Computed values

amorphous SiO2 with 4.1 OH per nm², inhibitor layer of butyl(dimethylamino)dimethylsilane (bound by SiMe2(nBu)(NMe2) + H* → SiC6H15* + C2H7N), 1.45 nm² cell / ωB97M-V//r²SCAN+rVV10 (remark: r2SCAN+rVV10 missed its lab check on layers' densities and losses; one patch of a glass that a learned potential made; the slab has a lower form) / maximum coverage before sites run out or added molecules gain over 0.6 eV less than the first: 2.8 molecules per nm²
a-Al2O3 slab with 7.2 surface OH per nm², inhibitor layer of methanesulfonic acid (bound by MeSO3H + OH* → CH3SO3* + H2O), surface cell area 1.11 nm² / rev-vdW-DF2//r²SCAN+rVV10 (remark: r2SCAN+rVV10 missed its lab check on layers' densities and losses; one patch of a glass that a learned potential made; the slab has a lower form) / maximum coverage before sites run out or added molecules gain over 1.0 eV less than the first: 3.6 molecules per nm²
bare W(110), inhibitor layer of hexanethiol (bound by HexSH → C6H13S* + ½ H2), 1.48 nm² cell / RPBE//r²SCAN+rVV10 (remark: r2SCAN+rVV10 missed its lab check on layers' densities and losses) / maximum coverage before sites run out or added molecules gain over 2.0 eV less than the first: 6.1 molecules per nm²